First-principles data

formula & system & theory & remark & E⁺(R_cation) − E⁺(R_neutral) for a cation made of weakly interacting fragments [eV] \\
\hline
gaseous Hf(OMe)4(NHMe2) & name: (dimethylamine)tetramethoxohafnium & ωB97M-V//ωB97X-D3(BJ) & DFT may falsely share the charge between the ion's pieces & -1.30 \\